{"formula": "isolated neutral N–V atom pair", "case": "lowest-energy spin-unrestricted solution found", "xc": "scalar-relativistic r2SCAN", "net unpaired electron count at an internuclear distance of 0.1 Å": 0.00, "net unpaired electron count at an internuclear distance of 0.125 Å": 0.00, "net unpaired electron count at an internuclear distance of 0.15 Å": 0.00, "net unpaired electron count at an internuclear distance of 0.2 Å": 0.00, "net unpaired electron count at an internuclear distance of 0.25 Å": 0.00, "net unpaired electron count at an internuclear distance of 0.3 Å": 0.00}
{"formula": "α-cristobalite SiO2(101) with 4.9 single Si-OH groups per nm²", "case": "reaction O-Si(SiCl3)Cl2* + H → O-Si(SiCl3)Cl* + HCl (ligand's removal by a hydrogen atom; following O-H* + Si2Cl6 → O-Si(SiCl3)Cl2* + HCl; the grafted Si is bonded to one O of the surface; SiCl3 = trichlorosilyl), surface cell area 1.63 nm²", "xc": "transition-state theory on ωB97M-V//r2SCAN+rVV10", "remark": "not checked against measurements", "common logarithm of the barrier-crossing frequency per free site, in s⁻¹, from the gas at 1 Torr and 100 °C": -6.4, "common logarithm of the barrier-crossing frequency per free site, in s⁻¹, from the gas at 1 Torr and 200 °C": -3.9, "common logarithm of the barrier-crossing frequency per free site, in s⁻¹, from the gas at 1 Torr and 300 °C": -2.2, "common logarithm of the barrier-crossing frequency per free site, in s⁻¹, from the gas at 1 Torr and 400 °C": -1.1}
{"formula": "amorphous In-Ga-Zn-O (In:Ga:Zn = 1:2:1)", "case": "Ga atom (with a share of the trapped electrons; neighbours O at 1.86, 1.90 and 1.91 Å; nearest metal In at 2.60 Å; 3.02 Å from the defect) at an O vacancy holding one H (charge -1; as H on metal; the missing O was bonded to 1 In, 1 Ga and 1 Zn; nearest metals Ga at 1.7 Å, In at 2.1 Å, Zn at 2.5 Å, Ga at 2.9 Å and Ga at 3.1 Å)", "xc": "LAK on r2SCAN geometries", "remark": "such values missed their lab check; a learned potential made the glass; it may ionize in a larger cell; metals trap two of the electrons, and in HSE06 such forms are almost never as stable as charge +1; the sign means little, as η is near 1", "C_Q (e²qQ/h) of ⁷¹Ga [MHz]": -15.7, "EFG asymmetry parameter η": 0.92}
{"formula": "Cl2 adsorption on Si(100)-2×1 with a single Cl on each atom of every dimer", "case": "coverage 0.85 per nm², reacted: split into 2 × Cl (on Si), 1 Cl-Cl bond opened", "xc": "rev-vdW-DF2//r2SCAN+rVV10", "remark": "not checked against measurements; other products may be lower", "reactive adsorption energy relative to the gas-phase molecule (negative = exothermic) [eV]": -1.45}
{"formula": "isolated neutral Zr–Lu atom pair", "case": "lowest-energy state found, with respect to the isolated atoms", "xc": "scalar-relativistic Hartree-Fock", "remark": "not checked against measurements", "energy relative to the separated atoms at R = 0.8 Å [eV]": 576.4, "energy relative to the separated atoms at R = 0.9 Å [eV]": 353.6, "energy relative to the separated atoms at R = 1 Å [eV]": 220.9, "energy relative to the separated atoms at R = 1.1 Å [eV]": 140.9, "energy relative to the separated atoms at R = 1.2 Å [eV]": 91.47, "energy relative to the separated atoms at R = 1.3 Å [eV]": 60.62}
{"formula": "breakdown of Mo(C2H5)I3 already adsorbed on molybdenum (110) into MoI3* and C2H5*", "xc": "rev-vdW-DF2", "remark": "the barrier may be too low, as DFT didn't follow the whole path", "transition-state Mo–C bond length for the bond being broken [Å]": 2.75, "abs(ν_imag) at the TS, rigid slab [cm^-1]": 75, "net adsorbate charge at the transition state from Bader analysis [e]": -1.36, "zero-point energy contribution to the forward activation barrier [eV]": -0.04}
{"formula": "a-Si3N4 slab terminated by NH2 (4.3 nm⁻²) and NH (4.3 nm⁻²)", "case": "imidazole adsorbed, 1.16 nm² surface unit cell", "xc": "r2SCAN+rVV10", "remark": "one patch of a glass that a learned potential made; the slab has a lower form", "nearest-neighbor distance from the molecule's H to surface N [Å]": 2.04, "nearest-neighbor distance from the molecule's N to surface H [Å]": 2.25, "q_Bader of the adsorbed molecule [e]": -0.02}
{"formula": "gas-phase reaction WMeCl5 → WCl5 + Me", "xc": "CCSD(T)//PBE0-D3(BJ)", "remark": "spin-orbit coupling is treated only roughly", "bond strength as the dissociation enthalpy at T = 298 K [kJ/mol]": 97.8}
{"formula": "amorphous HfO2 between Ti3AlC(001) electrodes", "case": "O atom (bonded to 3 Hf at 2.13 to 2.25 Å and 1 Ti at 2.31 Å; 2.4 Å into the amorphous HfO2 from the electrode's outer plane) in a stack", "xc": "r2SCAN ΔSCF", "remark": "atoms' shifts narrowly missed their lab check; one small model of the interface; the stack's own moments are left out; the oxide's binding energies are probably too high", "O 1s BE (vs. EF, calibrated to one measured line) [eV]": 531.34}
{"formula": "amorphous Al2O3 with 7.2 OH groups/nm²", "case": "C atom (bonded to 3 H and C) of intact adsorbed EtOH, θ = 0.90 nm⁻²", "xc": "PBEsol ΔSCF on r2SCAN+rVV10 geometries", "remark": "not checked against measurements; one small patch, and a learned potential made the glass; the surface is metastable, as it has a lower form", "core-level C 1s binding-energy shift (relative to C bonded to 3 H and C in gaseous EtOH) [eV]": -0.17}
{"formula": "reaction Ni(dmap)2* → Ni(CH3N(CH2)CH2CH(CH3)O)(dmap)* + H* on Ni-terminated δ-Ni2Si(100) (axes b < a < c)", "case": "dmap: 1-dimethylamino-2-propoxide", "xc": "optB88-vdW//rev-vdW-DF2", "remark": "this method puts whole depositions too far uphill", "reaction energy with each species adsorbed separately [eV]": -0.28}
{"formula": "isolated neutral Al–Sn atom pair", "case": "lowest-energy electronic solution found, interaction potential in units of the bare nucleus–nucleus Coulomb energy", "xc": "scalar-relativistic r2SCAN", "remark": "not checked against measurements; the basis may hold a barely bound electron too tightly", "screening function χ at an internuclear separation of 0.4 Å": 0.0989}
{"formula": "elementary step CH2NH2* → CH2* + NH2* on Si-terminated IrSi(011) (b < a < c setting)", "xc": "RPBE//rev-vdW-DF2", "remark": "not checked against measurements", "reaction energy with each species adsorbed separately [eV]": -0.51}
{"formula": "HfO2:Ni (3.12 cat%) in the monoclinic P21/c phase with compensating V_O on 1.56% of sites", "case": "no applied stress, one SQS realization with cell contents Hf31NiO63", "xc": "hybrid DFT (HSE06)", "remark": "not checked against measurements", "calculated band-gap energy (counting any defect levels) [eV]": 4.70}
{"formula": "gaseous HfH(NMe2)⁻", "case": "doublet, anion of: (dimethylamido)hydridohafnium", "xc": "ωB97X-D3(BJ)", "r(Hf-H) (center to ligand) [Å]": 1.948, "R_Hf–N [Å]": 2.062, "H-Hf-N bond angle [deg]": 132}
{"formula": "one Y atom on free-standing monolayer h-BN with a single B vacancy", "xc": "rev-vdW-DF2 on r2SCAN+rVV10 geometries", "remark": "the same calculation in r2SCAN+rVV10 missed its lab check", "depth of the deepest binding site below the free-atom energy (positive if bound) [eV]": 11.53, "saddle-point energy for permeation relative to the free atom [eV]": -8.17, "energy of the lowest-energy site referenced to the adatom on the pristine sheet [eV]": -10.96, "relative energy of the pass-through transition state (zero: adatom on pristine sheet) [eV]": -7.59}
{"formula": "Zn/Mo co-substituted wurtzite GaN with cation-site fractions of 6.25% Zn and 2.08% Mo", "case": "cell and ions relaxed to zero stress, one Ga44Zn3MoN48 SQS cell, single ferroelectric domain", "xc": "r2SCAN+rVV10", "remark": "not checked against measurements", "piezoelectric stress constant e33 [C m⁻²]": 0.78, "piezoelectric stress constant e31 [C m⁻²]": -0.45, "piezoelectric stress constant e15 [C m⁻²]": -0.29, "effective piezoelectric stress coefficient e31,f of a clamped film [C m⁻²]": -0.66}
{"formula": "gas-phase reaction SiF3N(CH3)2 → CH3NCH2 + SiHF3", "xc": "RPBE//PBE0-D3(BJ)", "remark": "the same calculation in ωB97M-V missed its lab check on main-group barriers", "single-step activation enthalpy at 298 K [kJ/mol]": 294.6}
{"formula": "4H-SiC", "sg": "P63mc", "case": "interstitial Ta, net spin 1 μB at charge 0 and 0 μB at charge -1", "xc": "HISS", "remark": "this method missed its lab check", "acceptor ionization energy (0/1−) [eV]": 3.21, "trap depth Ec − Et (0/1−) [eV]": 0.48}
{"formula": "GeAsSe", "sg": "Pnna", "case": "Si_i", "xc": "r2SCAN+rVV10 with HSE06 band edges", "remark": "a lower state may be missing; the guest may have taken a host atom's site", "zero-phonon line (ZPL) for electron capture at q = +1 [eV]": 1.25, "E_rel (e⁻ capture at q = +1) [eV]": 0.18, "emission FWHM at room temperature for electron capture in charge state +1 [eV]": 0.23}
{"formula": "the gas-phase reaction Al(OH)3 → Al(OH)2 + OH", "xc": "PBE0-D3(BJ)", "interatomic distance from aluminum to the oxygen atom of the leaving ligand in the reactant [Å]": 1.688, "cumulative Wiberg-Mayer bond order of the leaving ligand to the remaining fragment": 0.79, "inverse compliance constant of the breaking bond [N/m]": 416, "Bader charge of the leaving ligand in the reactant [e]": -0.84, "electronic dissociation energy to unrelaxed fragments [kJ/mol]": 527}
{"formula": "GaAs", "case": "W_i, atoms exchanged with reservoirs of the pure elements", "xc": "rev-vdW-DF2 with HSE06 band edges", "remark": "a lower state may be missing; not checked against measurements", "defect formation energy at mid-gap [eV]": 4.95, "preferred defect charge q with the electron chemical potential at mid-gap [e]": 1}
{"formula": "GaN", "case": "Ge_N, μ_tot(q = +5) = 0 μB, μ_tot(q = +4) = 1 μB, q = +4 in a metastable atomic configuration", "xc": "hybrid DFT (HSE06)", "remark": "it has rearranged away from the named sites; the same atoms are lower as another defect; one charge is never the lowest (negative U); an unsure charge correction; such barriers missed their lab check, and real ones can be far lower", "classical barrier to hole trapping by the defect in charge state +4, from configuration-coordinate curves [eV]": 0.04}
{"formula": "the gas-phase reaction TeH(NCO) → TeH + NCO", "xc": "PBE0-D3(BJ)", "remark": "not checked against measurements; spin-orbit coupling is treated only roughly", "bond strength as the dissociation enthalpy at T = 298 K [kJ/mol]": 238.5, "entropy change of the reaction at 298 K and 1 bar [J/(mol K)]": 130}
{"formula": "layer of adsorbed CO on Si-terminated TiSi(210) (lattice parameters b < c < a)", "case": "0.97 nm² surface supercell", "xc": "rev-vdW-DF2", "remark": "a forced packing, past saturation", "work function at an adsorbate density of 14.4 nm⁻² [eV]": 6.19, "adsorbate Bader charge, averaged over the adlayer, at 14.4 adsorbates/nm² [e]": -0.39}
{"formula": "process SbCl3(OH2)(g) + e⁻ → SbCl2(OH2)(g) + Cl⁺(g) + 2e⁻", "xc": "ωB97M-V//ωB97X-D3(BJ)", "remark": "not checked against measurements", "thermochemical threshold Eth(0 K) [eV]": 16.40}
{"formula": "the gas-phase dissociation BiH3 → BiH2 + H", "xc": "PBE0-D3(BJ)//ωB97X-D3(BJ)", "remark": "not checked against measurements", "bond cleavage energy at 0 K [eV]": 2.42}
{"formula": "amorphous MgSiO3", "case": "one H2 molecule, at one cell's bottleneck, in a ring of 2 Mg, 2 Si and 4 O atoms, centred 1.8 Å from the nearest atom of the undisturbed glass, closest contact H to Mg 1.86 Å, at the transition state", "xc": "r2SCAN+rVV10", "remark": "a learned potential made the glass; a lower path may be missing", "QTAIM charge of the molecule [e]": -0.03, "length of the intramolecular bond (r_intra) [Å]": 0.739, "max. glass-atom displacement [Å]": 0.29, "host strain energy [eV]": 0.32}
{"formula": "isolated neutral La–Ta atom pair", "case": "lowest-energy electronic solution found, interaction potential in units of the bare nucleus–nucleus Coulomb energy", "xc": "scalar-relativistic r2SCAN", "remark": "not checked against measurements; r2SCAN's free La atom has a configuration that isn't the lowest in CCSD(T); lacks spin-orbit coupling, which matters here", "screening function χ at an internuclear separation of 1.1 Å": 0.00351, "screening function χ at an internuclear separation of 1.2 Å": 0.00246, "screening function χ at an internuclear separation of 1.3 Å": 0.00170, "screening function χ at an internuclear separation of 1.4 Å": 0.00116, "screening function χ at an internuclear separation of 1.5 Å": 0.000767, "screening function χ at an internuclear separation of 1.6 Å": 0.000478}
{"formula": "vacancy of As beside a vacancy of As in free-standing monolayer arsenene (buckled honeycomb)", "xc": "r2SCAN+rVV10", "remark": "depends on the cell's size; not checked against measurements", "Eb for neutral pair from neutral constituents (positive means attraction) [eV]": 1.67}
{"formula": "amorphous In-Ga-Mg-O (In:Ga:Mg = 1:1:1)", "xc": "DFT (r2SCAN)", "remark": "a learned potential made the glass; not checked against measurements", "average coordination number of O": 3.68}
{"formula": "isolated neutral Cr–As atom pair", "case": "lowest-energy spin-unrestricted solution found", "xc": "scalar-relativistic LDA", "remark": "unlike r2SCAN's", "net unpaired electron count at an internuclear distance of 1.2 Å": 3, "net unpaired electron count at an internuclear distance of 1.3 Å": 3}